Computed values

Calculations on an ordered monolayer of the thiol C8H18S (R-SH → RS* + ½ H2, R = octyl) on clean Cu(110) (Γ = 4.46 molecules nm⁻², 2/cell) with optB88-vdW on rev-vdW-DF2 geometries (remark: not checked against measurements; without the metal adatoms that real thiolates bind; a thicker slab binds a little more weakly) yield a monolayer formation energy per molecule from the uncoated substrate and the vapor (negative values favorable) of -2.35 eV.

With r2SCAN+rVV10 on rev-vdW-DF2 geometries, we obtain for an ordered monolayer of the phosphonic acid C10H6F17O3P (R-PO(OH)2 → RPO3H* + H*, R = 1H,1H,2H,2H-perfluorodecyl, H* on a surface anion) on bare monoclinic ZrO2(001) (3.73 molecules per nm², 1 per cell) (remark: not checked against measurements; the surface may rebuild to a lower form) a monolayer formation energy per molecule from the uncoated substrate and the vapor (negative values favorable) of -4.47 eV.

With optB88-vdW on rev-vdW-DF2 geometries, we obtain for an ordered monolayer of the thiol C18H38S (R-SH → RS* + ½ H2, R = octadecyl) on bare tetragonal W2N(001), of the β-Mo2N type (Γ = 5.46 molecules nm⁻², 1/cell) (remark: not checked against measurements; the uncoated surface has a lower, rebuilt form) a monolayer formation energy per molecule from the uncoated substrate and the vapor (negative values favorable) of -4.28 eV.

With rev-vdW-DF2, we obtain for an ordered monolayer of the carboxylic acid C12H24O3 (R-COOH → RCOO* + H*, R = 11-hydroxyundecyl, H* on a surface anion) on bare AlN(10-10) (3.24 molecules per nm², 1 per cell) (remark: not checked against measurements) a monolayer formation energy per molecule from the uncoated substrate and the vapor (negative values favorable) of -5.43 eV and a ΔE_rxn per unit area (vs uncoated surface + gas, negative if exothermic) of -17.6 eV/nm².

Calculations on an ordered monolayer of the alkyne C8H6 (R-C≡CH → RCC* + ½ H2, R = phenyl) on clean Pt(111) (Γ = 5 molecules nm⁻², 2/cell) with rev-vdW-DF2 (remark: not checked against measurements; includes a rearrangement of the surface) yield a monolayer formation energy per molecule from the uncoated substrate and the vapor (negative values favorable) of -1.66 eV and a ΔE_rxn per unit area (vs uncoated surface + gas, negative if exothermic) of -8.3 eV/nm².

Calculations on an ordered monolayer of the carboxylic acid C13H26O2 (R-COOH → RCOO* + ½ H2, R = dodecyl) on bare Ni(111) (4.81 molecules per nm², 1 per cell) with optB88-vdW on rev-vdW-DF2 geometries (remark: not checked against measurements) yield a monolayer formation energy per molecule from the uncoated substrate and the vapor (negative values favorable) of -2.34 eV.

With rev-vdW-DF2, we obtain for an ordered monolayer of the thiol C11H25NS (R-SH → RS* + ½ H2, R = 11-aminoundecyl) on clean Ir(111) (Γ = 5.24 molecules nm⁻², 1/cell) (remark: not checked against measurements; a thicker slab probably binds a little more strongly) a monolayer formation energy per molecule from the uncoated substrate and the vapor (negative values favorable) of -2.53 eV and a ΔE_rxn per unit area (vs uncoated surface + gas, negative if exothermic) of -13.3 eV/nm².

Calculations on an ordered monolayer of the phosphonic acid C4H11O3P (R-PO(OH)2 → RPO3H* + ½ H2, R = butyl) on clean ZrN(100) surface (Γ = 3.18 molecules nm⁻², 1/cell) with rev-vdW-DF2 (remark: not checked against measurements) yield a monolayer formation energy per molecule from the uncoated substrate and the vapor (negative values favorable) of -4.15 eV, a ΔE_rxn per unit area (vs uncoated surface + gas, negative if exothermic) of -13.2 eV/nm² and a surface work function prior to functionalisation of 2.73 eV.

Calculations on an ordered monolayer of the carboxylic acid C7HF5O2 (R-COOH → RCOO* + ½ H2, R = pentafluorophenyl) on bare Rh(111) (3.22 molecules per nm², 2 per cell) with BEEF-vdW on rev-vdW-DF2 geometries (remark: not checked against measurements) yield a monolayer formation energy per molecule from the uncoated substrate and the vapor (negative values favorable) of -0.98 eV and a surface work function prior to functionalisation of 5.35 eV.

With rev-vdW-DF2, we obtain for an ordered monolayer of the carboxylic acid C5H10O2 (R-COOH → RCOO* + ½ H2, R = butyl) on clean Pd(111) (Γ = 3.81 molecules nm⁻², 1/cell) (remark: not checked against measurements; r2SCAN+rVV10's magnetism here may be an artefact) a monolayer formation energy per molecule from the uncoated substrate and the vapor (negative values favorable) of -0.62 eV, a ΔE_rxn per unit area (vs uncoated surface + gas, negative if exothermic) of -2.4 eV/nm² and a surface work function prior to functionalisation of 5.60 eV.

Calculations on an ordered monolayer of the amine C8H19N (R-NH2 → RNH2*, R = octyl) on clean GaN(10-10) surface (Γ = 3.04 molecules nm⁻², 1/cell) with optB88-vdW on rev-vdW-DF2 geometries (remark: not checked against measurements; protons moved, so the layer isn't quite the equation's product) yield a monolayer formation energy per molecule from the uncoated substrate and the vapor (negative values favorable) of -3.01 eV.

Calculations on an ordered monolayer of the carboxylic acid C12H24O3 (R-COOH → RCOO* + ½ H2, R = 11-hydroxyundecyl) on clean Au(111) (Γ = 3.92 molecules nm⁻², 2/cell) with BEEF-vdW on rev-vdW-DF2 geometries (remark: not checked against measurements; without the herringbone reconstruction) yield a monolayer formation energy per molecule from the uncoated substrate and the vapor (negative values favorable) of -0.07 eV and a surface work function prior to functionalisation of 5.39 eV.

With optB88-vdW on rev-vdW-DF2 geometries, we obtain for an ordered monolayer of C6H6O (R-OH → RO* + ½ H2, R = phenyl) on clean W(110) (Γ = 4.04 molecules nm⁻², 2/cell) (remark: not checked against measurements; a ring has leant over, and binds through its carbons) a monolayer formation energy per molecule from the uncoated substrate and the vapor (negative values favorable) of -2.21 eV.

With r2SCAN+rVV10 on rev-vdW-DF2 geometries, we obtain for an ordered monolayer of the amine C8H19N (R-NH2 → RNH2*, R = octyl) on bare (010) facet of the β polymorph of Ga2O3 (Γ = 4.37 molecules nm⁻², 3/cell) (remark: not checked against measurements; the uncoated surface has a lower, rebuilt form; includes a rearrangement of the surface) a monolayer formation energy per molecule from the uncoated substrate and the vapor (negative values favorable) of -2.30 eV.

Calculations on an ordered monolayer of the thiol C18H38S (R-SH → RS* + ½ H2, R = octadecyl) on clean NiAl(110) surface (Γ = 3.46 molecules nm⁻², 2/cell) with BEEF-vdW on rev-vdW-DF2 geometries (remark: not checked against measurements) yield a monolayer formation energy per molecule from the uncoated substrate and the vapor (negative values favorable) of -1.91 eV and a surface work function prior to functionalisation of 4.91 eV.

Calculations on an ordered monolayer of the thiol C11H24S (R-SH → RS* + ½ H2, R = undecyl) on clean Ta(110) (Γ = 5.21 molecules nm⁻², 2/cell) with optB88-vdW on rev-vdW-DF2 geometries (remark: not checked against measurements) yield a monolayer formation energy per molecule from the uncoated substrate and the vapor (negative values favorable) of -3.73 eV.